DFT results

* La2Cu9Cd8 (R-3m): r²SCAN net moment 0.00 μB per atom